{"formula": "orthorhombic Mg₂GeO₄", "sg": "Imma, #74", "xc": "DFT-r2SCAN", "lattice thermal conductivity in its best direction at 300 K by the Boltzmann equation in r2SCAN [W/(m K)]": 22.98}
{"formula": "trigonal Y₂HgO₄", "sg": "P3̄m1, #164", "case": "temperature: 300", "xc": "DFT-r2SCAN", "lattice thermal conductivity in its best direction at 300 K by the Boltzmann equation in r2SCAN [W/(m K)]": 6.60, "mean lattice thermal conductivity with one isotope of each element at 300 K by the Boltzmann equation in r2SCAN [W/(m K)]": 6.51, "share of the heat-carrying phonons' scattering that is by four-phonon collisions at 300 K by the Boltzmann equation in r2SCAN [%]": 5.8, "free path beyond which half of the heat is carried at 300 K by the Boltzmann equation in r2SCAN [nm]": 49.0, "lattice thermal conductivity along a at 300 K by the Boltzmann equation in r2SCAN [W/(m K)]": 6.60, "lattice thermal conductivity along b at 300 K by the Boltzmann equation in r2SCAN [W/(m K)]": 6.60}
{"formula": "rock-salt MgS", "sg": "Fm3̄m, #225", "xc": "DFT-r2SCAN", "lattice thermal conductivity in its best direction at 300 K by the Boltzmann equation in r2SCAN [W/(m K)]": 17.00}
{"formula": "tetragonal MgIn₂S₄", "sg": "P4₁22, #91", "case": "temperature: 300, grain: 50", "xc": "r2SCAN+rVV10", "lattice thermal conductivity in its best direction at 300 K by the Boltzmann equation in r2SCAN [W/(m K)]": 6.19, "mean lattice thermal conductivity with one isotope of each element at 300 K by the Boltzmann equation in r2SCAN [W/(m K)]": 5.66, "share of the heat-carrying phonons' scattering that is by four-phonon collisions at 300 K by the Boltzmann equation in r2SCAN [%]": 6.2, "free path beyond which half of the heat is carried at 300 K by the Boltzmann equation in r2SCAN [nm]": 209.2, "lattice thermal conductivity along a at 300 K by the Boltzmann equation in r2SCAN [W/(m K)]": 5.38, "lattice thermal conductivity along b at 300 K by the Boltzmann equation in r2SCAN [W/(m K)]": 5.38}
{"formula": "orthorhombic CsNa₂P", "sg": "Pmmn, #59", "xc": "DFT-r2SCAN", "lattice thermal conductivity in its best direction at 300 K by the Boltzmann equation in r2SCAN [W/(m K)]": 1.58}
{"formula": "triclinic CuZn₃InS₅", "sg": "P1, #1", "xc": "DFT-r2SCAN", "lattice thermal conductivity in its best direction at 300 K by the Boltzmann equation in r2SCAN [W/(m K)]": 12.93}
{"formula": "RbScO2", "sg": "R-3m", "xc": "DFT-r2SCAN", "lattice thermal conductivity in its best direction at 300 K by the Boltzmann equation in r2SCAN [W/(m K)]": 9.80, "rise in the lattice thermal conductivity in r2SCAN at 300 K with one isotope of each element [%]": 0.6}
{"formula": "AgCuHgSiSe4", "sg": "I-4", "xc": "DFT-r2SCAN", "lattice thermal conductivity in its best direction at 300 K by the Boltzmann equation in r2SCAN [W/(m K)]": 0.69}
{"formula": "rhombohedral GaAlO₃", "sg": "R32, #155", "xc": "DFT-r2SCAN", "lattice thermal conductivity in its best direction at 300 K by the Boltzmann equation in r2SCAN [W/(m K)]": 15.73, "rise in the lattice thermal conductivity in r2SCAN at 300 K with one isotope of each element [%]": 0.72}
{"formula": "orthorhombic RbCuHfSe₃", "sg": "Cmcm, #63", "case": "temperature: 300", "xc": "DFT-r2SCAN", "lattice thermal conductivity in its best direction at 300 K by the Boltzmann equation in r2SCAN [W/(m K)]": 2.30, "mean lattice thermal conductivity with one isotope of each element at 300 K by the Boltzmann equation in r2SCAN [W/(m K)]": 1.58, "share of the heat-carrying phonons' scattering that is by four-phonon collisions at 300 K by the Boltzmann equation in r2SCAN [%]": 16.5, "free path beyond which half of the heat is carried at 300 K by the Boltzmann equation in r2SCAN [nm]": 11.9, "lattice thermal conductivity along a at 300 K by the Boltzmann equation in r2SCAN [W/(m K)]": 2.30, "lattice thermal conductivity along b at 300 K by the Boltzmann equation in r2SCAN [W/(m K)]": 0.52}
{"formula": "tetragonal MgSb₂O₄", "sg": "P4₂/mbc, #135", "xc": "DFT-r2SCAN", "lattice thermal conductivity in its best direction at 300 K by the Boltzmann equation in r2SCAN [W/(m K)]": 6.28}
{"formula": "monoclinic Sr₂P₂Se₆", "sg": "P2₁/c, #14", "xc": "r2SCAN+rVV10", "lattice thermal conductivity in its best direction at 300 K by the Boltzmann equation in r2SCAN [W/(m K)]": 1.56}
{"formula": "tetragonal Mg₂CdZn₂Te₅", "sg": "I4̄m2, #119", "xc": "r2SCAN+rVV10", "lattice thermal conductivity in its best direction at 300 K by the Boltzmann equation in r2SCAN [W/(m K)]": 6.46}
{"formula": "Sc2InO", "sg": "P63/mmc", "case": "temperature: 300, grain: 20", "xc": "DFT-r2SCAN", "remark": "without scattering by electrons; metallic, and in good metals electrons carry most of the heat; the lattice part leaves out scattering by electrons, so may be too high", "lattice thermal conductivity in its best direction at 300 K by the Boltzmann equation in r2SCAN [W/(m K)]": 11.27, "mean lattice thermal conductivity with one isotope of each element at 300 K by the Boltzmann equation in r2SCAN [W/(m K)]": 9.96, "lattice thermal conductivity along a at 300 K by the Boltzmann equation in r2SCAN [W/(m K)]": 11.27, "lattice thermal conductivity along b at 300 K by the Boltzmann equation in r2SCAN [W/(m K)]": 11.27, "lattice thermal conductivity along c at 300 K by the Boltzmann equation in r2SCAN [W/(m K)]": 7.29}
{"formula": "tetragonal LiSiBO₄", "sg": "I4̄, #82", "xc": "DFT-r2SCAN", "lattice thermal conductivity in its best direction at 300 K by the Boltzmann equation in r2SCAN [W/(m K)]": 28.43}
{"formula": "chalcopyrite AgAlTe₂", "case": "temperature: 300", "xc": "DFT-r2SCAN", "lattice thermal conductivity in its best direction at 300 K by the Boltzmann equation in r2SCAN [W/(m K)]": 1.67, "mean lattice thermal conductivity with one isotope of each element at 300 K by the Boltzmann equation in r2SCAN [W/(m K)]": 1.64, "share of the heat-carrying phonons' scattering that is by four-phonon collisions at 300 K by the Boltzmann equation in r2SCAN [%]": 24.0, "free path beyond which half of the heat is carried at 300 K by the Boltzmann equation in r2SCAN [nm]": 68.5, "lattice thermal conductivity along a at 300 K by the Boltzmann equation in r2SCAN [W/(m K)]": 1.67, "lattice thermal conductivity along b at 300 K by the Boltzmann equation in r2SCAN [W/(m K)]": 1.67}
{"formula": "triclinic Cu₂InAlSeS₃", "sg": "P1, #1", "xc": "DFT-r2SCAN", "lattice thermal conductivity in its best direction at 300 K by the Boltzmann equation in r2SCAN [W/(m K)]": 5.95}
{"formula": "high-temperature clinoenstatite (MgSiO3)", "sg": "C2/c", "xc": "DFT-r2SCAN", "lattice thermal conductivity in its best direction at 300 K by the Boltzmann equation in r2SCAN [W/(m K)]": 12.14}
{"formula": "Ga7AlAs8", "sg": "F-43m", "xc": "DFT-r2SCAN", "lattice thermal conductivity in its best direction at 300 K by the Boltzmann equation in r2SCAN [W/(m K)]": 33.46, "rise in the lattice thermal conductivity in r2SCAN at 300 K with one isotope of each element [%]": 1.9}
{"formula": "GeTeO5", "sg": "P21", "xc": "DFT-r2SCAN", "lattice thermal conductivity in its best direction at 300 K by the Boltzmann equation in r2SCAN [W/(m K)]": 6.69}
{"formula": "delafossite AgAlO₂", "sg": "R3̄m, #166", "xc": "DFT-r2SCAN", "lattice thermal conductivity in its best direction at 300 K by the Boltzmann equation in r2SCAN [W/(m K)]": 46.29}
{"formula": "defect chalcopyrite ZnAl₂Te₄", "xc": "DFT-r2SCAN", "lattice thermal conductivity in its best direction at 300 K by the Boltzmann equation in r2SCAN [W/(m K)]": 6.60}
{"formula": "monoclinic YTiO₃F", "sg": "C2/m, #12", "xc": "DFT-r2SCAN", "lattice thermal conductivity in its best direction at 300 K by the Boltzmann equation in r2SCAN [W/(m K)]": 6.09}
{"formula": "1T-HfS₂", "xc": "r2SCAN+rVV10", "lattice thermal conductivity in its best direction at 300 K by the Boltzmann equation in r2SCAN [W/(m K)]": 18.95}
{"formula": "orthorhombic Ba₂YInTe₅", "sg": "Cmc2₁, #36", "xc": "DFT-r2SCAN", "lattice thermal conductivity in its best direction at 300 K by the Boltzmann equation in r2SCAN [W/(m K)]": 1.86}
{"formula": "Hf3SnO8", "sg": "P1", "case": "temperature: 300", "xc": "DFT-r2SCAN", "lattice thermal conductivity in its best direction at 300 K by the Boltzmann equation in r2SCAN [W/(m K)]": 7.67, "mean lattice thermal conductivity with one isotope of each element at 300 K by the Boltzmann equation in r2SCAN [W/(m K)]": 6.91, "share of the heat-carrying phonons' scattering that is by four-phonon collisions at 300 K by the Boltzmann equation in r2SCAN [%]": 4.5, "free path beyond which half of the heat is carried at 300 K by the Boltzmann equation in r2SCAN [nm]": 44.5, "lattice thermal conductivity along a at 300 K by the Boltzmann equation in r2SCAN [W/(m K)]": 7.42, "lattice thermal conductivity along b at 300 K by the Boltzmann equation in r2SCAN [W/(m K)]": 7.37}
{"formula": "K2Sn2O3", "sg": "I213", "xc": "r2SCAN+rVV10", "lattice thermal conductivity in its best direction at 300 K by the Boltzmann equation in r2SCAN [W/(m K)]": 1.51}
{"formula": "orthorhombic MgZn₃O₄", "sg": "Pmn2₁, #31", "case": "temperature: 300", "xc": "DFT-r2SCAN", "lattice thermal conductivity in its best direction at 300 K by the Boltzmann equation in r2SCAN [W/(m K)]": 30.35, "mean lattice thermal conductivity with one isotope of each element at 300 K by the Boltzmann equation in r2SCAN [W/(m K)]": 29.16, "share of the heat-carrying phonons' scattering that is by four-phonon collisions at 300 K by the Boltzmann equation in r2SCAN [%]": 7.8, "free path beyond which half of the heat is carried at 300 K by the Boltzmann equation in r2SCAN [nm]": 133.0, "lattice thermal conductivity along a at 300 K by the Boltzmann equation in r2SCAN [W/(m K)]": 26.08, "lattice thermal conductivity along b at 300 K by the Boltzmann equation in r2SCAN [W/(m K)]": 25.27}
{"formula": "monoclinic Rb₂SiS₃", "sg": "C2/m, #12", "xc": "DFT-r2SCAN", "lattice thermal conductivity in its best direction at 300 K by the Boltzmann equation in r2SCAN [W/(m K)]": 0.75}
{"formula": "zircon-type YAsO4", "sg": "I41/amd", "xc": "DFT-r2SCAN", "lattice thermal conductivity in its best direction at 300 K by the Boltzmann equation in r2SCAN [W/(m K)]": 17.96}
{"formula": "tetragonal MgHgZn₂S₄", "sg": "I4̄2m, #121", "xc": "DFT-r2SCAN", "lattice thermal conductivity in its best direction at 300 K by the Boltzmann equation in r2SCAN [W/(m K)]": 3.92}
{"formula": "cubic Hg₃BeTe₄", "sg": "P4̄3m, #215", "xc": "DFT-r2SCAN", "lattice thermal conductivity in its best direction at 300 K by the Boltzmann equation in r2SCAN [W/(m K)]": 0.95}